Calculated properties

## pristine cobalt (0001) substrate, surface Co atom (bonded to 9 Co, and to O and C of the adsorbate; level with the adsorbate-free surface's top heavy atom; one of 2 alike) beside the adsorbed product of the step Mo(CO)6 → Mo(CO)5* + CO*, coverage 1.19 per nm²
r2SCAN+rVV10 results
remark: the product may have lower forms
lower end of the Co–Co bond-length range: 2.40 Å
longest Co–Co bond: 2.53 Å
Co–O bond length to the adsorbate: 2.07 Å
Co–C bond length to the adsorbate: 2.15 Å